Compound  Symmetry  System  Functional  Remark  Surface energy [J m⁻²]  observed
tetragonal BeO2Zn(110) surface  I-42d, No. 122  d_slab = 9.1 Å  PET-OMAD-S (machine-learned potential)  -  1.25  -
CsCl-type AlRu(110) surface  -  d_slab = 10.5 Å  DFT-PBE  -  2.27  -
trigonal AsB2Sb(11-20) surface  P3m1, No. 156  d_slab = 3.6 Å  DFT-PBEsol  doubtful: it includes the strain energy of another functional's geometry  0.95  -
cubic AuGe2(311) surface  Fm-3m, No. 225  d_slab = 3.7 Å  DFT (LDA)  -  0.99  -
rocksalt CdO(001) surface  -  d_slab = 14.1 Å  DFT-PBEsol  -  0.68  CdO (Fm-3m): mean surface energy 0.5 J/m² (rough surface enthalpy from heat of dissolution of powder, heat of solution calorimetry)
cubic Mo(111) surface  Im-3m, No. 229  d_slab = 4.6 Å  DFT-PBE  -  2.96  Mo (Im-3m): mean surface energy 1.96 J/m² (solid at melting point)
MgO  Pm-3n  (001) surface, 9.4 Å film  DFT-PBE  -  2.18  MgO (Fm-3m): surface energy 1.2 J/m² ((001) face, extrapolated to 0 K, cleavage or contact angle)
tetragonal O2Si(110) surface  I-4, No. 82  d_slab = 18.8 Å  DFT-PBEsol  doubtful: it includes the strain energy of another functional's geometry  1.68  O2Si (phase not stated): mean surface energy 0.307 J/m² (silica)
fcc Co(111) surface  -  d_slab = 10.2 Å  DFT-PBE  -  2.10  Co (Fm-3m): mean surface energy 1.95 J/m² (solid at melting point)
Si5CGe4  R3m  (11-20) surface, 3.8 Å film  DFT-r2SCAN  doubtful: it includes the strain energy of another functional's geometry  0.76  -
brezinaite (Cr3S4)  -  (001) surface, d_slab = 5.4 Å  PET-OMat-S (machine-learned potential)  -  0.98  -
monoclinic Al2GaSb3(010) surface  Cm, No. 8  d_slab = 6.5 Å  MACE-MPA-0 (machine-learned potential)  -  0.47  -
ε-FeSi  P213  (001) surface, 20.0 Å film  r2SCAN+rVV10  doubtful  3.03  -
monoclinic ordered Hf0.5Zr0.5N(010) surface  C2/m, No. 12  d_slab = 6.4 Å  DFT-PBE  -  2.39  -
orthorhombic SSn(010) surface  Pnma, No. 62  d_slab = 8.0 Å  DFT-PBEsol  -  0.43  -
FeB-type BTi(001) surface  -  d_slab = 6.8 Å  DFT (LDA)  doubtful: it includes the strain energy of another functional's geometry  3.66  -